Calculated properties

* methylated amorphous SiO2 (a model of SiOCH), with 2.8 Si-CH3 and 1.4 OH per nm², reaction O-H* + Ru(cymene)(chd) → O-Ru(chd)(cymene·H)* (Ru(cymene)(chd) = (1,3-cyclohexadiene)(p-cymene)ruthenium) at a full inhibitor layer of acetic acid (bound by AcOH + OH* → C2H3O2* + H2O; 0.7 per nm²), 1.45 nm² cell, gas at 10 Pa: transition-state theory on optB88-vdW//r2SCAN+rVV10 (remark: not checked against measurements; an unconfirmed saddle; one patch of a glass that a learned potential made; the slab may have a lower form; with estimated vibrations) log10(k/s⁻¹) from the adsorbed state at 250 °C -6.4
* underdense amorphous InGaZnO₄ of density 5.24 g/cm³, O atom (bonded to 1 Ga and 2 Zn; 3.77 Å from the defect) at interstitial H (charge -1; as a hydroxyl; nearest metals Ga at 2.4 Å, Zn at 2.5 Å, Zn at 2.5 Å, In at 2.6 Å and In at 3.1 Å): HSE06 on r2SCAN geometries (remark: such values missed their lab check; a learned potential made the glass; metals trap two of the electrons, and in HSE06 such forms are almost never as stable as charge +1; includes a lasting rearrangement of the glass) ¹⁷O QCC (C_Q) 4.57 MHz
* gaseous ICl, name: iodine monochloride: ωB97M-V//ωB97X-D3(BJ) (remark: not checked against measurements) vertical ionization energy 9.99 eV, adiabatic ionization energy 9.95 eV, EA_v 1.25 eV, EA (adiabatic) 2.49 eV, vertical detachment energy of the anion 3.54 eV
* near-interfacial silicon vacancy in a SiO₂/Si₀.₇₅Ge₀.₂₅ heterostructure ((001) orientation, Si₀.₇₅Ge₀.₂₅ strained in plane to match silicon), in the Si₀.₇₅Ge₀.₂₅, 3.3 Å away from interface 2, site bonded to 1 germanium and 3 silicon atoms: r2SCAN meta-GGA (remark: one site in one model; one charge is only metastable; the defect moves or rebonds away from this site; a nearby site is lower; a lower state of another sort isn't counted; the same calculation in HSE06 missed its lab check) (0/-1) charge transition level above the VBM of Si₀.₇₅Ge₀.₂₅ -0.32 eV
* β-Si₃N₄(0001) with surface densities of 6.0 nm⁻² for NH₂ and 6.0 nm⁻² for NH, band of the antisymmetric N-H stretch of weakly hydrogen-bonded NH2 bonded to Si (5 modes per cell) at the reacting site before the step N-H* + Hf(NEtMe)4 → N-Hf(NEtMe)3* + HNEtMe, cell covering 1.5 square nanometres: rev-vdW-DF2 (remark: such values missed their lab check in r2SCAN+rVV10) intensity-weighted band center in the harmonic approximation 3491 1/cm
* B–H bond cleavage in adsorbed BH on Ru(10-11), leaving B* and H*: RPBE//rev-vdW-DF2 activation energy from the adsorbed reactant 0.18 eV
* intermediate in the aqueous cleavage of the Si-O bond of Si(CH3)(OH)2-OSiH3 (a cluster model of a low-k organosilicate) by H2PO4⁻, 3 further explicit waters, etchant at 1 mol/L, associative path; at this point: adduct: B3LYP-D4/C-PCM distance between the central Si and the leaving O 1.801 angstrom
* gaseous ZnH(hmds)⁺, doublet, cation of: (bis(trimethylsilyl)amido)hydridozinc: ωB97X-D3(BJ) net atomic charge of zinc in the Hirshfeld scheme 0.56 e, Hirshfeld charge on the terminal H atom bonded to the central Zn -0.11 e, Hirshfeld charge on the bis(trimethylsilyl)amido ligand 0.55 e, spin population (Hirshfeld) of the zinc atom 0.04, Hirshfeld spin density on the terminal H of the central Zn atom 0.00, Hirshfeld spin population on the bis(trimethylsilyl)amido ligand 0.96
* wurtzite AlN with Ti on 2.08% of the cation sites and C on 2.08% of the anion sites, stress-free, one quasi-random Al47TiCN47 cell, single domain: HSE06 hybrid DFT (remark: not checked against measurements) piezoelectric coefficient e33 1.56 C/m2, piezoelectric coefficient e31 -0.59 C/m2, piezoelectric coefficient e15 -0.30 C/m2, e31,f -1.06 C/m2
* hydroxylated α-Al₂O₃(0001) slab bearing 15.3 bridging OH per square nanometer of surface, band of the O-H stretch of OH bonded to two Al (one mode per cell) at the reacting site after the step O-H* + O-MoF5* → (O)2MoF4* + HF (earlier: MoF6 binds at O-H and loses F as HF), cell covering 1.4 square nanometres: DFT (PBEsol) (remark: the product may have lower forms) mean length of the bonds involved in the stretch 0.971 angstrom
* a free-standing (112) film of 8 cation layers cut from tetragonal (P42/nmc) HfO2, indexed on a 3.6 × 3.6 × 5.2 Å cell, with 1 HCl taken up on each face per 36 Å² cell: one-shot HSE06 on r2SCAN+rVV10 orbitals and geometries (remark: not checked against measurements; it may have no barrier to the lower form; sensitive to the arrangement of H; only metastable; the k-mesh can miss a band edge) electron affinity from the bulk CBM, averaged over both surfaces 3.23 eV
* a regular O atom near the interface of amorphous Al2O3 on amorphous InGaZnO4, 1.6 Å into the amorphous InGaZnO4 from interface 2, total charge +1, reaction: O-H → H on another O, sought towards the channel's middle: HSE06 + transition-state theory with a kT/h prefactor (remark: one path at one site in one model; an end point may not be fully relaxed; may include a change elsewhere in the stack; the products have a lower arrangement; not checked against measurements) base-10 logarithm of the reverse rate constant (s⁻¹) including zero-point energy at 125 °C 8.5, base-10 logarithm of the reverse rate constant (s⁻¹) including zero-point energy at 400 °C 10.5
* isolated system of one neutral magnesium atom and one neutral potassium atom, different orbitals for different spins, lowest state found: scalar-relativistic r2SCAN ⟨S**2⟩ at r = 0.9 Å 0.77, ⟨S**2⟩ at r = 1 Å 0.78, ⟨S**2⟩ at r = 1.1 Å 0.82, ⟨S**2⟩ at r = 1.2 Å 0.80, ⟨S**2⟩ at r = 1.3 Å 0.79, ⟨S**2⟩ at r = 1.4 Å 0.79
* 9R Li (R-3m), (10-11) top surface, current in that plane and perpendicular to [-12-10], single crystal with fully diffuse surfaces: r2SCAN + a Boltzmann size-effect model (remark: not checked against measurements) square-wire resistivity at 295 K and 5 nm linewidth 32.4 μΩ cm, square-wire resistivity at 295 K and 10 nm linewidth 20.2 μΩ cm, square-wire resistivity at 295 K and 20 nm linewidth 14.1 μΩ cm
* In-substituted Al₀.₆₇Sc₀.₃₃N in the layered hexagonal phase, kept flat, with In at 2.08% cation-site occupancy, σ = 0, single SQS configuration, Al₃₁Sc₁₆InN₄₈: r2SCAN meta-GGA (remark: not checked against measurements) relative energy with respect to the wurtzite phase 89.2 meV per formula unit
* aqueous oxidation of the Si-Si bond of Si(OSiH3)3-SiH3 (a cluster model of silicon under its native oxide) by H2O2, microsolvated by 3 additional H2O, etchant at 1 M, multistep oxidative route, not the lowest identified: r2SCAN-D4/SMD//B3LYP-D4 (remark: this method missed its lab check) Gibbs free energy barrier at 25 °C (largest rise from the reactants or any preceding minimum) 67.5 kJ/mol
* Si dangling bond (backed by two N and one O) with added O near the interface of Si4O5N2 on Si(001), 1.9 Å deep in a-Si₄O₅N₂, measured from interface 1: r2SCAN meta-GGA (remark: one site in one model; shallow levels aren't counted; a lower structure may be missing; the passivant also bonds to other atoms) most stable charge state over the full Si bandgap -1 e
* bare (-111) surface of monoclinic ZrO₂, C atom (in C2H3O2; bonded to 3 H and C) of reacted acetic acid (split into C2H3O2 (on Zr) and H (on O)), θ = 0.75 nm⁻²: HSE06 ΔSCF on r2SCAN+rVV10 geometries (remark: not checked against measurements; other products may be lower) ΔBE(C 1s) vs. C bonded to 3 H and C in AcOH(g) -0.84 eV
* one added water molecule (whole or as two hydroxyls) in amorphous In-Zn oxide (In:Zn = 1:5), at a site beside a void where it rests at charge 0 as two hydroxyls, with O bonded to Zn at 1.97 Å, Zn at 2.07 Å, Zn at 2.10 Å, and O bonded to Zn at 1.94 Å, Zn at 2.01 Å, In at 2.21 Å, Fermi level at the conduction band minimum, against water vapour: HSE06 hybrid DFT (remark: a learned potential made the glass; not checked against measurements, and a related check on crystals missed; without dispersion; one site in one model) E_form, charge state 0 -1.16 eV
* (110)-oriented rock-salt MgO/CaO superlattice, 3 and 1 cation planes in turn, stress-free, space group Pmmm, pseudocubic axes a ≤ b: DFT-LDA (remark: the same calculation in r2SCAN+rVV10 missed its lab check) soft-mode frequency along the a axis 171 1/cm, soft TO mode frequency for E ∥ b 171 1/cm, polar soft-mode frequency ωSM along c 247 1/cm, relative weight of the soft mode in the phonon part of the permittivity (E ∥ a) 0.33, ratio of the soft-mode dielectric strength to the ionic permittivity along b 0.33, soft-mode dielectric strength normalised to the sum over all polar phonons (E ∥ c) 0.49
* O₂_i molecule in a-In-Ga-Zn-O at an In:Ga:Zn atomic ratio of 10:1:1, at a site beside a void where it rests at charge 0 as a triplet O2 molecule, with O bonded to In at 2.54 Å, and O bonded to Zn at 2.39 Å, Fermi level at the conduction band minimum, against O2 gas: r2SCAN meta-GGA (remark: a learned potential made the glass; not checked against measurements, and a related check on crystals missed; without dispersion; one site in one model) E_form, charge state 0 0.86 eV, E_form, charge state -1 0.37 eV, E_form, charge state -2 0.41 eV
* BF₃ on the (111) surface of molybdenum: rev-vdW-DF2 (remark: this method missed its lab check) adsorption energy, with more negative values meaning stronger binding -1.17 eV, formation energy (gas-phase references: HF, BH₃, H₂) -5.32 eV
* amorphous gallium zinc oxide (Ga:Zn = 2:1 in atomic ratio) with interstitial hydrogen, 168-atom supercell, sample 5: HSE06 hybrid DFT (remark: a learned potential made the glass; not checked against measurements; the RPA puts such levels lower in energy) conduction band minimum minus the (+1/-1) transition level from the lowest formation energy over sites in each charge state (only the hydride included for -1) 0.27 eV, CTL (+1/-1) depth from the CBM, most stable site at each charge 0.27 eV
* fcc copper (111) junction with a 3-atomic-plane N-terminated rock-salt TiN(111) liner, films in order from the bottom, supercell of 13/9/13 surface cells, strained ≤ 1% to match, close-packed rows of each film at 14° then 14° to those of the film below, no misorientation between the two leads: r2SCAN meta-GGA (remark: an idealized interface) lower-interface interlayer spacing, Cu–TiN 1.60 angstrom, shortest Cu-N distance across the bottom TiN/Cu interface 1.86 angstrom, shortest Cu-Ti distance across the bottom TiN/Cu interface 2.72 angstrom